Computed values

formula & space group & system & method & result \\
\hline
quaternary Heusler TiFeCoSn (110) & - & film thickness 8.5 Å & LDA & magnetic moment 0.25 Bohr magnetons per atom \\
MgCu$_6$Al & P-6m2 & neutral missing Cu atom (site 1 of 2), 24-atom supercell, elemental reference states & MACE-MPA-0 (machine-learned potential) & defect formation energy 0.87 eV \\
Ni$_2$VPO$_7$ & Cm & Cr substituting for Ni, site fraction 1/6 & HSE06 & calculated widest gap in the density of states around E$_F$ 2.340 eV; calculated E$_{gap}$ (HOMO-LUMO) 2.340 eV; total magnetic moment per cell 14 μ_B \\
CaNi2Ga & P63/mmc & - & HSE06 & electronic density of states near the Fermi level (within about 0.4 eV) 0.421 states/eV per atom \\
In$_4$GaAs$_3$Sb$_2$ & Cm & neutral missing As atom (site 3 of 3), 30-atom supercell, elemental reference states & PBEsol & defect formation energy 2.26 eV \\
Mg$_2$TaN$_3$ & - & (100)-oriented film, approximately 10 Å in thickness, {11-20}-oriented in the parent hexagonal frame, zinc in place of the outermost magnesium & HSE06 & E$_{vac}$ − E$_{VBM}$ 6.56 eV \\
In2Al3PAs4 & R3m & Ga substituting for In (site 2 of 2), 1 in 8 & r²SCAN+D3(BJ) & calculated widest gap in the density of states around E$_F$ 1.141 eV; calculated E$_{gap}$ (HOMO-LUMO) 1.141 eV \\
NaTaBr$_6$ & C2/m & freestanding sheet, thickness of 2 layers & r²SCAN+D3(BJ) & E$_{vac}$ − E$_{VBM}$ 7.25 eV \\
Nb3W6TaMo2 & Immm & - & r²SCAN+SOC & cell volume per atom 16.4 Å^3/atom \\
La12Y3In & P4/mmm & neutral In interstitial, 32-atom cell & HSE06 & electronic density of states near the Fermi level (within about 0.4 eV) 1.009 states/eV per atom \\
Ra$_2$AsI & R-3m & - & LDA & electron band mass 0.16 m_e \\
Zr$_5$CuSb$_3$ & P6$_3$/mcm & Na substituting for Zr (8-fold site), site fraction 1/20 & r2SCAN & a 8.612 angstrom; unit-cell edge length c 5.843 angstrom; average distance from the dopant site to its 8 nearest neighbors 3.028 angstrom; change in cell volume per atom 0.372 % \\